Computed values

Compound  Symmetry  System  Method  Remark  Fault energy per unit area [mJ/m²]
SiC  F$\bar{4}$3m, #216  APB on (110), translated parallel to the fault from the ideal position, 10×10²⁰ valence-band holes per cm³  LDA on r²SCAN geometries  not checked against measurements  1800
GaN  P63mc  I2 stacking fault on (0001), with 10×10²⁰ free holes per cm³  PBEsol on r²SCAN geometries  not checked against measurements  43.2